DFT results

compound & symmetry & system & functional & electron work function [eV] \\
\hline
L12 Zn$_{3}$Nb & Pm$\bar{3}$m, no. 221 & (110) surface, terminated by 2 Zn, with NbZn beneath & r2SCAN & 4.23 \\